| Compound | Space group | System | Functional | Remark | Result |
|---|---|---|---|---|---|
| BaAuO2 | P63/mmc, #194 | - | r²SCAN | doubtful: a missing or small moment may come from starting with too little spin, or none | N(E) within ~0.2 eV of EF 1.608 states/eV per atom |
| (010) TiIrGe surface | Pnma, #62 | 7.9 Å thick layer | GGA-PBEsol | - | N(E) within ~0.2 eV of EF 0.579 states/eV per atom |
| (111) L12 PtNi3 surface | - | 6.2 Å thick layer | HSE | - | N(E) within ~0.2 eV of EF 0.305 states/eV per atom; spin polarisation near the Fermi level -41.29 %; largest local spin magnetic moment μ_spin 1.206 Bohr magnetons |
| Co2AlGe2 | - | (0001) film, about 9 Å thick (on the ordered crystal's own axes), with Si for the outermost Ge | GGA-PBEsol | - | N(E) within ~0.2 eV of EF 0.314 states/eV per atom |
| YbRu2Ge2 | I4/mmm, #139 | - | r2SCAN-L | - | N(E) within ~0.2 eV of EF 0.436 states/eV per atom |
| (110) RhPdZnGa surface | F-43m, #216 | 4.2 Å thick layer | vdW-DF3-opt1 | - | N(E) within ~0.2 eV of EF 0.417 states/eV per atom |
| Ti5Mn4Cu | P4/mmm | (110) surface, 4.2 Å film | r²SCAN | doubtful | N(E) within ~0.2 eV of EF 0.790 states/eV per atom; spin polarisation near the Fermi level -23.77 %; largest local spin magnetic moment μ_spin 3.347 Bohr magnetons |
| (110) UAu2Al2 surface | Cmme, #67 | 4.3 Å thick layer | r²SCAN | not the ground state; doubtful: this method may have relaxed the cell to another structure than the given one | N(E) within ~0.2 eV of EF 0.691 states/eV per atom; spin polarisation near the Fermi level 23.65 %; largest local spin magnetic moment μ_spin 2.796 Bohr magnetons |
| Ba3Ga2 | C2/c | - | optPBE-vdW | - | N(E) within ~0.2 eV of EF 0.661 states/eV per atom |
| (100) HfTa2Ge2 surface | P4/mbm, #127 | 10.4 Å thick layer | GGA-PBEsol | - | N(E) within ~0.2 eV of EF 0.707 states/eV per atom |
| (110) Sr2Zn3 surface | Cmce, #64 | 5.0 Å thick layer | GGA-PBEsol | - | N(E) within ~0.2 eV of EF 0.791 states/eV per atom |
| (110) NbRhAu surface | I4mm, #107 | 11.9 Å thick layer | LDA | - | N(E) within ~0.2 eV of EF 0.674 states/eV per atom |
| WSi2C3 | - | (010) film, ~14 Å thick, indexed on the ordered crystal's axes, outermost C replaced by Sn | HSE | - | N(E) within ~0.2 eV of EF 0.240 states/eV per atom |
| CoPd | P-6m2 | (11-20) surface, 6.6 Å film | GAM | - | N(E) within ~0.2 eV of EF 1.258 states/eV per atom; spin polarisation near the Fermi level -79.29 %; largest local spin magnetic moment μ_spin 2.154 Bohr magnetons |
| (11-20) Mg3Y4Bi surface | R-3m, #166 | 10.6 Å thick layer | GGA-PBEsol | - | N(E) within ~0.2 eV of EF 1.063 states/eV per atom |
| Ni5Ge | Cmmm, #65 | - | WC | - | N(E) within ~0.2 eV of EF 1.290 states/eV per atom; spin polarisation near the Fermi level -20.17 %; largest local spin magnetic moment μ_spin 0.137 Bohr magnetons |
| (10-10) RhPd surface | P-3m1, #164 | 9.4 Å thick layer | HSE | - | N(E) within ~0.2 eV of EF 0.890 states/eV per atom |
| ThCuAsO | P4/nmm, #129 | - | r²SCAN | - | N(E) within ~0.2 eV of EF 0.033 states/eV per atom |
| (101) Ir2Rh surface | P4/mmm, #123 | 10.5 Å thick layer | HSE | - | N(E) within ~0.2 eV of EF 0.757 states/eV per atom |
| Sc4C2SbTe | P-6m2 | (11-20) surface, 8.6 Å film | HSE | - | N(E) within ~0.2 eV of EF 0.097 states/eV per atom |
| (11-20) ordered MnAs0.5Sb0.5 surface | P-6m2, #187 | 7.5 Å thick layer | HISS | - | N(E) within ~0.2 eV of EF 0.246 states/eV per atom; spin polarisation near the Fermi level 99.14 %; largest local spin magnetic moment μ_spin 4.340 Bohr magnetons |
| ordered LaP0.8Sb0.2 | C2/m, #12 | - | r²SCAN | - | N(E) within ~0.2 eV of EF 0.066 states/eV per atom |
| (10-10) CaLa2Te3 surface | P-3m1, #164 | 7.8 Å thick layer | v2-sregTM | - | N(E) within ~0.2 eV of EF 1.072 states/eV per atom |
| Cr3C | Pnma | (001) surface, 11.2 Å film | MGGAC | - | N(E) within ~0.2 eV of EF 0.712 states/eV per atom |